Crystal & Symmetry & Case & Functional & Remark & Workfunction [eV] \\
\hline
NiSe (nickel monoselenide) & - & (110) slab, ~9 Å thick & DFT (PBEsol) & - & 4.8 \\
(100) ZrIrPtZn surface & I-4m2 & 8.2-Å-thick slab & DFT (PBEsol) & - & 4.4 \\
In3Ga3SSe5 & - & Ge_{Ga} center (next to 1 In, 2 S and 1 Se) in a sheet, on 1 of 9 sublattice sites & DFT-LDA & doubtful & 4.9 \\
Pt2Cu & - & (0001) slab, ~13 Å thick & r2SCAN meta-GGA & - & 5.7 \\
Ga2PSb & - & (010) slab, ~7 Å thick ({11-20} of the parent hexagonal lattice) & DFT-LDA & - & 4.7 \\
(10-11) Hf4C3 surface & R-3m & 14.1-Å-thick slab & r2SCAN meta-GGA & - & 4.3 \\
(110) In3Ga2Te5 surface & I4/mmm & 9.1-Å-thick slab & DFT (PBEsol) & - & 4.6 \\
PdZn5 & Amm2 & (010) surface, 8.4 Å film & HSE06 hybrid DFT & - & 4.3 \\
Fe3Ga & - & (10-10) film, about 13 Å thick, with Co for the outermost Fe & BEEF-vdW & - & 4.9 \\
(11-20) LaScNi2Si2 surface & P-3m1 & 6.2-Å-thick slab & HISS & - & 3.8 \\
(001) Y4CoAg surface & C2/c & 11.6-Å-thick slab & DFT (PBEsol) & - & 3.0 \\
(10-10) Sc2HfB6 surface & P6/mmm & 14.1-Å-thick slab & DFT (PBEsol) & - & 3.7 \\
(001) RuAsSe surface & P21/c & 8.5-Å-thick slab & MVS & doubtful: a missing or small moment may come from starting with too little spin, or none & 5.0 \\
(001) Ta6W5Al surface & Immm & 6.8-Å-thick slab & r2SCAN meta-GGA & - & 5.0 \\
Pd5AuIn6 & P2/m & (001) surface, 7.0 Å film & HSEsol & - & 4.6 \\
(010) CoNiCu4 surface & Cm & 4.9-Å-thick slab & HSE06 hybrid DFT & doubtful & 4.3 \\
Ru2Co & P-3m1 & (0001) surface, 18.9 Å film & HISS & doubtful & 4.5 \\
(100) Ta5Mo surface & C2/m & 9.8-Å-thick slab & r2SCAN+SOC & - & 3.8 \\
Pt3Zn2 & - & (0001) film, about 11 Å thick ({111} on the underlying cubic axes) & DFT-LDA & - & 5.5 \\
(100) WMo2Al8 surface & C2/m & 9.0-Å-thick slab & r2SCAN meta-GGA & - & 4.1 \\
IrAu2Zn5 & I4/mmm & (100) surface, 4.0 Å film & SOGGA & doubtful: the cells may differ in a second way, such as a distortion that only some of them made, so their differences needn't come from the stated change & 4.4 \\
(11-20) Sc4GaGeC2 surface & P-6m2 & 8.2-Å-thick slab & r2SCAN meta-GGA & - & 2.9 \\
(100) Y2ZrCo2 surface & Immm & 7.5-Å-thick slab & r2SCAN meta-GGA & - & 3.2 \\
(100) U2Fe2Sn surface & P4/mbm & 3.6-Å-thick slab & DFT-LDA & - & 3.3 \\